First-principles data

Formula & Space group & Theory & Remark & Result \\
\hline
NiSb2 (110) on a ZnSb2O6 (101) substrate, coincidence cell 2 & - & r2SCAN+rVV10 & this method failed a lab check: work of separation & work of separation 1.13 J/m² \\
tetragonal Sr3Cd2Sb2F4 & No. 139 & hybrid DFT (HSE06) & - & calculated least direct gap 1.67 eV; calculated band gap with spin-orbit coupling 1.45 eV \\